Relaxed structures from a DFT study of V on Si's site at the Si core of the 30° Shockley partial in SiC (F-43m)

They can include metastable forms and reference structures, such as a clean host or a free molecule. Learned potentials proposed many of the starting structures, and made any amorphous part.

The defect in the dipole's cell (C288Si287V, charge +1), relaxed in r2SCAN:
576
Lattice="16.4965 -15.1155 0.7512 15.6266 15.1155 -0.6638 0 0 12.3218" pbc="T T T"
C 9.607 7.228 -0.274
Si 20.339 5.348 -0.164
C 20.321 7.226 -0.171
Si 11.403 7.849 -0.191
Si 22.09 7.861 -0.227
C 11.421 9.749 -0.173
C 16.854 2.197 -0.053
Si 13.272 2.824 -0.091
Si 18.615 2.831 -0.076
C 13.223 4.71 -0.142
C 18.572 4.714 -0.122
Si 15.003 5.337 -0.122
C 14.986 7.224 -0.134
Si 16.766 7.85 -0.129
C 16.77 9.737 -0.106
Si 13.217 10.369 -0.113
Si 18.548 10.362 -0.124
C 18.568 12.247 -0.074
Si 11.668 0.299 0.041
Si 16.935 0.311 0.033
C 13.26 12.27 -0.048
Si 15.065 12.9 -0.025
C 9.975 -0.363 0.115
Si 9.988 -2.252 0.229
Si 20.63 -2.19 0.182
C 22.518 -5.335 0.318
C 24.314 -2.763 0.334
Si 8.252 -4.815 0.366
Si 24.31 -4.692 0.388
C 8.273 -2.995 0.36
C 6.462 -5.392 0.453
Si 4.706 -2.234 0.546
Si 26.132 -2.199 0.644
C 4.735 -0.338 0.657
Si 3.049 0.319 0.742
C 31.674 -0.318 0.836
Si 29.926 0.336 0.908
C 3.237 2.211 0.912
C 26.26 -0.304 1.003
Si 5.06 2.82 0.974
C 5.099 4.713 1.058
Si 26.516 2.902 1.161
C 26.545 4.767 1.172
Si 6.905 5.317 1.189
Si 8.707 7.868 1.24
C 7.368 -0.502 1.258
C 8.786 2.144 1.317
C 24.749 2.348 1.269
C 10.525 4.701 1.328
Si 22.992 5.391 1.291
C 22.983 7.256 1.296
Si 10.566 2.808 1.384
Si 21.268 2.848 1.408
C 15.903 4.711 1.427
C 21.236 4.729 1.368
Si 12.314 5.332 1.38
Si 17.676 5.34 1.418
C 12.304 7.225 1.362
C 17.657 7.224 1.407
Si 14.092 7.851 1.402
Si 19.432 7.851 1.38
C 14.103 9.745 1.426
C 19.43 9.731 1.398
Si 15.892 10.37 1.443
C 23.079 -0.311 1.503
C 14.181 2.195 1.473
C 19.516 2.205 1.47
Si 15.951 2.825 1.475
C 15.93 12.262 1.503
Si 17.72 12.895 1.493
C 12.525 -0.325 1.62
C 17.845 -0.318 1.587
Si 9.001 0.268 1.571
Si 14.28 0.309 1.584
Si 19.597 0.32 1.557
Si 24.696 0.54 1.629
C 14.402 -12.895 1.695
Si 16.193 -12.266 1.671
C 16.232 -10.379 1.73
Si 18.021 -9.752 1.742
Si 16.22 -4.718 1.739
C 16.173 -2.834 1.689
Si 12.609 -2.21 1.706
Si 17.941 -2.203 1.685
Si 12.692 -9.732 1.781
C 12.691 -7.856 1.797
C 18.032 -7.863 1.765
Si 14.466 -7.229 1.766
Si 19.82 -7.239 1.801
C 14.446 -5.347 1.753
C 19.81 -5.347 1.781
Si 10.887 -4.734 1.816
Si 21.595 -4.715 1.83
C 10.855 -2.853 1.78
C 21.555 -2.824 1.766
Si 7.359 -2.304 1.84
Si 23.329 -2.163 1.791
C 23.415 -7.887 1.919
Si 9.135 -7.246 1.897
C 9.124 -5.379 1.909
C 25.218 -5.331 1.963
Si 5.575 -4.763 2.008
C 5.589 -2.892 2.036
Si 27.023 -4.731 2.108
Si 5.798 0.273 2.112
C 27.062 -2.829 2.179
Si 28.881 -2.215 2.257
C 2.187 -0.325 2.273
Si 0.443 0.319 2.324
C 29.026 -0.317 2.414
Si 27.304 0.341 2.526
C 5.989 2.153 2.504
C 27.379 2.232 2.656
Si 25.659 5.391 2.738
Si 7.817 2.743 2.78
Si 23.884 2.955 2.84
C 7.813 4.663 2.766
C 23.876 4.802 2.821
Si 9.607 5.318 2.84
C 9.608 7.227 2.807
C 13.219 4.706 2.938
Si 20.341 5.351 2.916
C 14.986 7.225 2.946
C 20.323 7.23 2.909
Si 11.403 7.852 2.889
Si 22.093 7.869 2.853
C 11.419 9.752 2.907
C 11.483 2.183 2.967
C 16.857 2.198 3.027
C 22.163 2.225 2.95
Si 13.266 2.818 2.991
Si 18.618 2.832 3.004
C 18.574 4.716 2.958
Si 15.002 5.335 2.959
Si 16.768 7.852 2.951
C 16.776 9.741 2.973
Si 13.216 10.371 2.97
Si 18.558 10.367 2.955
C 13.258 12.265 3.039
C 18.599 12.259 3.004
C 15.193 -0.32 3.13
C 20.485 -0.311 3.126
Si 11.585 0.301 3.134
Si 16.945 0.312 3.113
Si 22.216 0.334 3.056
Si 15.059 12.898 3.059
C 17.06 -12.902 3.2
Si 18.859 -12.273 3.211
C 13.511 -2.84 3.246
Si 15.271 -2.205 3.217
C 9.791 -0.344 3.216
Si 13.533 -12.255 3.258
C 13.568 -10.372 3.305
C 18.906 -10.383 3.283
Si 20.703 -9.763 3.338
Si 15.35 -9.745 3.281
C 15.355 -7.859 3.302
Si 17.137 -7.233 3.302
C 11.786 -5.357 3.341
C 17.12 -5.346 3.288
Si 13.552 -4.721 3.294
Si 18.901 -4.72 3.305
C 18.854 -2.832 3.251
Si 9.944 -2.219 3.313
Si 20.626 -2.196 3.267
C 10.032 -7.864 3.411
C 20.721 -7.865 3.355
Si 11.803 -7.232 3.35
Si 22.516 -7.241 3.431
C 22.521 -5.33 3.398
C 24.33 -2.749 3.41
C 6.455 -5.374 3.534
Si 8.217 -4.735 3.453
Si 24.316 -4.681 3.467
C 8.179 -2.818 3.452
Si 4.768 -2.243 3.622
Si 26.175 -2.186 3.725
C 4.947 -0.349 3.712
Si 3.148 0.304 3.804
C 31.656 -0.321 3.925
Si 29.913 0.322 3.988
Si 24.77 0.532 3.986
C 3.261 2.198 3.986
Si 5.075 2.809 4.046
C 26.418 -0.315 4.05
C 5.105 4.708 4.13
Si 26.537 2.911 4.232
C 26.551 4.774 4.254
Si 6.907 5.316 4.266
Si 8.707 7.869 4.319
C 8.751 2.126 4.416
C 24.782 2.346 4.355
C 10.518 4.691 4.41
C 21.234 4.73 4.45
Si 22.99 5.394 4.379
C 12.302 7.221 4.441
C 22.982 7.258 4.378
Si 10.552 2.794 4.471
Si 21.264 2.85 4.493
C 15.904 4.711 4.507
Si 12.31 5.327 4.461
Si 17.676 5.339 4.498
C 17.656 7.223 4.487
Si 14.091 7.848 4.482
Si 19.43 7.849 4.461
C 14.105 9.74 4.506
C 19.427 9.728 4.482
Si 15.893 10.368 4.522
C 23.197 -0.273 4.612
Si 14.284 0.309 4.646
Si 19.589 0.321 4.648
C 14.183 2.195 4.551
C 19.513 2.205 4.551
Si 15.952 2.825 4.554
C 15.934 12.259 4.578
Si 17.724 12.895 4.565
C 12.533 -0.328 4.667
C 17.839 -0.318 4.673
C 14.396 -12.899 4.774
Si 16.184 -12.266 4.752
C 16.23 -10.378 4.811
Si 18.018 -9.749 4.823
C 18.032 -7.86 4.845
Si 14.467 -7.227 4.848
C 14.446 -5.345 4.836
Si 16.219 -4.718 4.821
C 10.856 -2.858 4.835
C 16.172 -2.833 4.772
C 21.573 -2.81 4.845
Si 12.609 -2.212 4.773
Si 17.939 -2.203 4.768
Si 8.929 0.261 4.822
Si 12.695 -9.728 4.863
C 12.692 -7.852 4.881
Si 19.821 -7.235 4.881
C 19.815 -5.342 4.862
Si 10.888 -4.736 4.883
Si 21.603 -4.707 4.91
Si 23.36 -2.144 4.875
C 23.416 -7.887 4.997
Si 9.135 -7.247 4.959
C 9.125 -5.382 4.955
C 25.218 -5.331 5.043
Si 5.572 -4.768 5.1
C 5.576 -2.901 5.148
Si 7.336 -2.297 5.101
Si 27.023 -4.732 5.192
C 27.061 -2.835 5.272
Si 28.878 -2.212 5.344
C 2.203 -0.323 5.318
Si 0.455 0.317 5.378
Si 5.721 0.29 5.366
C 29.009 -0.315 5.514
Si 27.261 0.341 5.6
C 5.956 2.177 5.602
C 7.34 -0.49 5.681
C 27.382 2.232 5.735
C 7.808 4.671 5.848
Si 25.656 5.393 5.815
Si 7.798 2.757 5.871
Si 23.893 2.911 5.906
C 23.881 4.779 5.897
Si 9.605 5.319 5.921
C 9.608 7.227 5.886
Si 22.09 7.862 5.935
C 11.5 2.185 6.045
C 22.162 2.228 6.026
C 13.223 4.71 6.018
C 18.572 4.714 6.039
Si 15.003 5.337 6.039
Si 20.338 5.349 5.998
C 14.986 7.224 6.027
C 20.321 7.226 5.99
Si 11.404 7.847 5.968
Si 16.766 7.85 6.032
C 11.424 9.743 5.985
Si 13.22 10.367 6.048
Si 18.548 10.362 6.037
Si 22.26 0.348 6.119
C 16.853 2.197 6.109
Si 13.272 2.824 6.07
Si 18.615 2.832 6.085
C 16.77 9.737 6.055
C 18.568 12.247 6.087
C 13.268 12.26 6.116
Si 15.07 12.897 6.137
C 15.175 -0.319 6.213
C 20.51 -0.304 6.193
Si 11.668 0.3 6.202
Si 16.935 0.312 6.195
C 17.065 -12.903 6.273
Si 13.533 -12.26 6.337
Si 18.863 -12.275 6.285
C 13.501 -2.835 6.327
C 18.858 -2.83 6.329
Si 15.265 -2.204 6.298
Si 20.632 -2.19 6.342
C 9.974 -0.363 6.276
C 13.569 -10.374 6.385
C 18.908 -10.384 6.357
Si 20.705 -9.768 6.415
Si 15.35 -9.745 6.362
C 15.356 -7.86 6.382
C 20.722 -7.869 6.434
Si 11.798 -7.228 6.431
Si 17.137 -7.233 6.382
C 11.777 -5.35 6.423
C 17.123 -5.345 6.368
Si 13.547 -4.718 6.375
Si 18.903 -4.718 6.384
Si 9.988 -2.252 6.39
C 10.023 -7.851 6.492
Si 22.516 -7.244 6.51
C 22.519 -5.334 6.479
Si 8.252 -4.814 6.527
Si 24.313 -4.687 6.546
C 8.273 -2.995 6.521
C 24.321 -2.761 6.494
C 6.462 -5.391 6.614
Si 4.706 -2.234 6.707
Si 26.149 -2.183 6.799
C 4.736 -0.338 6.817
Si 3.051 0.319 6.901
C 31.688 -0.322 6.999
Si 29.941 0.319 7.046
C 26.312 -0.29 7.106
C 3.238 2.21 7.073
Si 5.06 2.82 7.134
C 5.098 4.713 7.218
Si 26.527 2.9 7.297
C 26.547 4.767 7.331
Si 6.904 5.316 7.35
C 7.368 -0.502 7.419
C 24.758 2.342 7.431
Si 8.707 7.865 7.4
C 8.785 2.144 7.478
Si 10.566 2.808 7.545
C 10.525 4.7 7.489
C 21.235 4.73 7.53
Si 12.314 5.331 7.541
Si 22.992 5.392 7.452
C 12.304 7.224 7.523
C 22.983 7.256 7.458
Si 19.431 7.851 7.541
C 14.18 2.195 7.634
C 19.516 2.205 7.631
Si 15.95 2.825 7.636
Si 21.268 2.849 7.569
C 15.903 4.711 7.588
Si 17.676 5.34 7.579
C 17.657 7.224 7.568
Si 14.092 7.849 7.564
C 14.104 9.742 7.589
C 19.429 9.731 7.559
Si 15.893 10.368 7.605
C 17.847 -0.318 7.748
C 23.108 -0.304 7.677
Si 9.001 0.268 7.731
Si 14.279 0.31 7.745
Si 19.599 0.321 7.718
C 15.932 12.26 7.666
Si 17.722 12.894 7.655
Si 16.191 -12.268 7.83
C 16.173 -2.833 7.85
Si 17.942 -2.203 7.846
C 12.525 -0.325 7.781
Si 24.749 0.526 7.752
C 14.406 -12.902 7.852
C 16.233 -10.38 7.891
Si 18.021 -9.753 7.902
Si 12.693 -9.732 7.939
C 18.032 -7.863 7.926
Si 14.466 -7.228 7.926
C 14.446 -5.346 7.914
C 19.811 -5.346 7.942
Si 16.22 -4.718 7.899
C 10.855 -2.852 7.941
C 21.558 -2.822 7.926
Si 12.609 -2.209 7.867
Si 23.334 -2.165 7.948
C 12.691 -7.855 7.958
Si 19.82 -7.239 7.961
Si 10.887 -4.733 7.977
Si 21.596 -4.715 7.989
Si 7.359 -2.303 8.001
C 23.415 -7.888 8.079
Si 9.134 -7.245 8.058
C 9.124 -5.379 8.07
C 25.218 -5.336 8.122
Si 5.575 -4.763 8.169
C 5.589 -2.892 8.197
Si 27.026 -4.742 8.262
C 27.067 -2.847 8.33
Si 5.798 0.273 8.274
Si 28.886 -2.223 8.411
C 2.193 -0.326 8.435
Si 0.452 0.318 8.479
C 29.04 -0.326 8.565
Si 27.32 0.329 8.635
C 5.989 2.153 8.665
C 27.384 2.222 8.804
Si 7.817 2.742 8.941
C 7.813 4.662 8.927
Si 25.661 5.39 8.891
Si 23.885 2.953 8.991
C 23.878 4.8 8.98
Si 9.607 5.316 9.001
C 9.607 7.225 8.968
Si 11.403 7.848 9.05
Si 22.093 7.869 9.014
C 11.483 2.183 9.128
C 22.164 2.227 9.11
C 13.219 4.706 9.099
C 18.574 4.716 9.119
Si 15.001 5.335 9.12
Si 20.34 5.351 9.077
C 14.986 7.224 9.108
C 20.323 7.231 9.07
Si 16.768 7.851 9.113
C 11.418 9.748 9.069
C 16.776 9.741 9.135
Si 13.215 10.366 9.131
Si 18.558 10.367 9.117
Si 22.219 0.337 9.213
C 16.856 2.198 9.188
Si 13.265 2.818 9.153
Si 18.617 2.833 9.164
C 13.255 12.266 9.2
C 18.599 12.259 9.167
Si 15.06 12.897 9.219
C 15.192 -0.32 9.29
C 20.489 -0.311 9.287
Si 11.585 0.301 9.295
Si 16.944 0.312 9.273
C 17.062 -12.903 9.359
Si 13.537 -12.258 9.408
Si 18.861 -12.274 9.372
C 18.906 -10.383 9.443
Si 15.351 -9.745 9.44
C 17.121 -5.346 9.449
C 13.511 -2.84 9.406
C 18.855 -2.832 9.411
Si 15.271 -2.205 9.378
Si 20.627 -2.196 9.427
C 9.79 -0.343 9.377
C 13.569 -10.374 9.463
Si 20.703 -9.764 9.499
C 15.355 -7.859 9.462
C 20.72 -7.867 9.515
Si 11.803 -7.232 9.51
Si 17.137 -7.233 9.462
C 11.786 -5.357 9.502
Si 13.552 -4.721 9.455
Si 18.901 -4.72 9.465
Si 9.944 -2.219 9.475
C 10.032 -7.865 9.572
Si 22.515 -7.245 9.591
C 22.518 -5.334 9.559
Si 8.217 -4.734 9.614
Si 24.311 -4.694 9.625
C 8.179 -2.818 9.613
C 24.321 -2.764 9.568
C 6.455 -5.373 9.695
Si 4.768 -2.243 9.783
Si 26.159 -2.235 9.852
C 4.947 -0.35 9.874
Si 3.149 0.304 9.966
C 26.41 -0.368 10.141
C 31.663 -0.321 10.082
Si 29.927 0.328 10.122
C 3.261 2.198 10.147
Si 24.769 0.531 10.166
Si 5.075 2.809 10.208
C 5.104 4.707 10.291
Si 26.537 2.907 10.368
C 26.554 4.771 10.411
Si 6.906 5.315 10.427
C 24.786 2.344 10.511
Si 22.99 5.394 10.538
C 22.982 7.257 10.538
Si 8.706 7.865 10.481
C 8.751 2.126 10.577
Si 10.552 2.794 10.633
C 10.517 4.691 10.572
C 21.233 4.73 10.61
Si 12.31 5.327 10.623
C 12.301 7.221 10.604
C 17.656 7.223 10.649
Si 14.091 7.848 10.644
Si 19.43 7.849 10.622
C 19.427 9.728 10.643
C 14.183 2.194 10.712
C 19.512 2.205 10.711
Si 15.952 2.825 10.715
Si 21.264 2.85 10.652
C 15.903 4.71 10.668
Si 17.676 5.339 10.659
C 14.104 9.742 10.668
Si 15.893 10.368 10.684
C 15.932 12.261 10.74
Si 17.723 12.896 10.726
C 12.532 -0.328 10.828
C 17.837 -0.318 10.832
C 23.2 -0.276 10.772
Si 14.283 0.309 10.806
Si 19.586 0.321 10.807
C 14.399 -12.898 10.932
Si 16.19 -12.265 10.911
C 16.172 -2.834 10.933
Si 12.609 -2.212 10.934
Si 17.939 -2.203 10.929
C 16.231 -10.378 10.971
Si 12.698 -9.729 11.02
Si 18.02 -9.749 10.983
C 12.693 -7.853 11.041
C 18.032 -7.86 11.006
Si 14.467 -7.228 11.008
Si 19.821 -7.236 11.042
C 14.446 -5.346 10.996
C 19.814 -5.342 11.023
Si 10.888 -4.737 11.044
Si 16.219 -4.718 10.982
C 10.856 -2.858 10.996
C 21.573 -2.811 11.006
Si 23.358 -2.15 11.036
Si 8.929 0.261 10.984
Si 9.135 -7.248 11.12
C 9.125 -5.383 11.116
Si 21.601 -4.709 11.071
C 23.415 -7.889 11.158
C 25.214 -5.335 11.204
Si 5.572 -4.768 11.262
C 5.576 -2.901 11.31
Si 7.336 -2.297 11.263
Si 27.019 -4.742 11.352
C 27.048 -2.835 11.427
Si 28.866 -2.224 11.497
C 2.201 -0.323 11.48
Si 0.453 0.319 11.54
Si 5.721 0.29 11.527
C 29.022 -0.312 11.656
C 7.34 -0.49 11.843
V 27.197 0.31 11.76
C 5.956 2.177 11.764
C 27.382 2.25 11.901
Si 7.798 2.758 12.032
C 7.807 4.671 12.009
Si 25.656 5.39 11.974
Si 23.891 2.912 12.067
C 23.881 4.778 12.055
Si 9.605 5.319 12.083
C 11.5 2.185 12.206
C 22.161 2.226 12.184
C 20.502 -0.305 12.349
Si 22.25 0.345 12.276
C 17.064 -12.902 12.435
Si 18.864 -12.274 12.447
C 15.175 -0.32 12.373
Si 13.549 -12.255 12.497
C 13.57 -10.373 12.545
C 18.908 -10.384 12.518
Si 15.353 -9.744 12.522
C 15.356 -7.859 12.543
Si 17.138 -7.232 12.543
C 17.122 -5.346 12.529
Si 13.547 -4.719 12.536
Si 18.902 -4.718 12.546
C 13.501 -2.836 12.488
C 18.857 -2.831 12.49
Si 15.264 -2.204 12.459
Si 20.705 -9.768 12.576
C 20.722 -7.869 12.595
Si 11.798 -7.229 12.592
C 11.777 -5.351 12.583
C 10.024 -7.854 12.652
Si 22.515 -7.246 12.672
